DFT results

rev-vdW-DF2 run on solid Ti(C8H14NO2)2(NEt2)2 (C8H14NO2 has SMILES COCCN=C(C)C=C(C)[O-]), molecular crystal, space group P21/c, 4 formula units per primitive cell, hypothetical packing copied from the Zr analogue finished: mean Ti-O bond length = 1.963 Å, mean Ti-N bond length = 2.126 Å, shortest intermolecular H-H contact = 2.20 Å, shortest intermolecular C-H contact = 2.80 Å, shortest intermolecular C-C contact = 3.53 Å